Formula, Symmetry, Method, Volume-normalised absorption cross-section of a small spherical particle in water over 400–700 nm [μm²/μm³], Volume-normalised absorption cross-section of a small spherical particle in water over 700–1350 nm [μm²/μm³]
PtZnSb, F-43m, DFT (r2SCAN), 19, 7.6